- ZnBiS2Cl in C2/m: HSE06 calculated lowest direct bandgap 3.146 eV, polycrystalline shear modulus in the Voigt-Reuss-Hill approximation 23.57 GPa, aggregate Young's modulus Y (VRH) 59.63 GPa, Poisson's ratio (Hill) 0.265, aggregate compressional wave velocity VP 3.610 km/s, S-wave velocity of the polycrystalline material 2.042 km/s
- V4C3 in Cmmm, no. 65: r2SCAN E_f -0.63 eV atom⁻¹
- WCo2Ni in P4/mmm, no. 123: HSE06 volume 11.2 Å3/atom
- Sc3Ti3Ru2Al4 in I4/mmm: r²SCAN+D3(BJ)-ATM calculated VBM–CBM gap 0.00 eV